r²SCAN+rVV10 run on hydroxyl-terminated α-Al2O3(0001) at a bridging OH coverage of 15.3 nm⁻², C atom (in a molecule with no bond to the surface; bonded to 2 O and C) of intact adsorbed tBuCOOH, surface concentration Γ = 0.73 nm⁻² finished: shortest bond length C-O = 1.23 Å, longest bond length C-O = 1.32 Å, bond length C-C = 1.52 Å, height above the adsorbate-free surface's top heavy atom = 2.9 Å